Simulation summary

Ca3Mg2Al9 (Immm) | DFT (r2SCAN) | average QTAIM atomic volume of Ca: 14.7 Å3 | average QTAIM atomic volume of Mg: 7.2 Å3 | average QTAIM atomic volume of Al: 26.6 Å3
Ba3Pd4Bi2As2 (P-3m1) | r2SCAN+rVV10 | N(E_F) with SOC: 0.51 per eV per atom
calcium nickel gallium germanide CaNiGa3Ge (I4mm, tetragonal) | DFT (r2SCAN) | 11 component of the elastic stiffness tensor in Voigt notation: 150 GPa | 12 component of the elastic stiffness tensor in Voigt notation: 26.5 GPa | 13 component of the elastic stiffness tensor in Voigt notation: 54.2 GPa | 33 component of the elastic stiffness tensor in Voigt notation: 135 GPa | 44 component of the elastic stiffness tensor in Voigt notation: 40.8 GPa | 66 component of the elastic stiffness tensor in Voigt notation: 39.6 GPa
Cs2SiCl6 (Fm-3m) | r2SCAN + spin-orbit coupling | split-off energy Δ_so: 0.069 eV | energy separation of the spin-split valence bands: 0.00 meV | k-linear spin-splitting coefficient of the valence band: 0.00 eV Å | conduction band spin-splitting energy: 0.00 meV | spin-splitting strength α in the conduction band: 0.00 eV Å
Ba-Pt-Sn compound Ba3Pt2Sn7 (Cmmm, orthorhombic) | DFT (r2SCAN) | λ at the reflectance dip: 440 nm | reflectivity at the bottom of the spectral dip: 46 %
HfZn2Ge2 (Cmcm) | DFT (r2SCAN) | average QTAIM atomic volume of Hf: 14.3 Å3 | average QTAIM atomic volume of Zn: 14.0 Å3 | average QTAIM atomic volume of Ge: 19.7 Å3
thorium protactinium oxide ThPa2O7 (R-3m, rhombohedral) | hybrid DFT (HSE06) | computed direct gap E_g^dir: 4.69 eV | computed E_g^SOC: 4.45 eV | computed direct band gap with SOC: 4.55 eV
C16H28N2NiO10S4 (P-1, triclinic) | r2SCAN + spin-orbit coupling | energy separation of the spin-split valence bands: 0.00 meV | k-linear spin-splitting coefficient of the valence band: 0.00 eV Å | conduction band spin-splitting energy: 0.00 meV | spin-splitting strength α in the conduction band: 0.00 eV Å
BaSrHfSnO6 (F-43m) | DFT (r2SCAN) | n(Sn 5p) per atom summed over filled states: 0.9 | mean energy of the filled tin 5p states measured from the valence band edge: -3.79 eV | n(O 2p) per atom summed over filled states: 5.1 | mean energy of the filled oxygen 2p states measured from the valence band edge: -1.79 eV
Hf2TaAu (P4/mmm) | DFT (r2SCAN) | N(E_F) with SOC: 0.82 per eV per atom
lithium scandium carbide LiScC (F-43m, cubic) | r2SCAN shifted to the HSE06 gap | refractive index extrapolated to infinite wavelength: 3.03 | clamped-ion dielectric permittivity ε(∞): 9.15 | index of refraction at 589 nm: 3.58 | threshold energy for direct absorption of 1 per micrometer: 1.71 eV | computed absorption threshold measured from the band-gap energy: 0.00 eV | threshold energy for direct absorption of 10 per micrometer: 1.88 eV
molybdenum oxide MoO3 (Pc, monoclinic) | r2SCAN+rVV10 | average QTAIM atomic volume of Mo: 9.3 Å3 | average QTAIM atomic volume of O: 13.6 Å3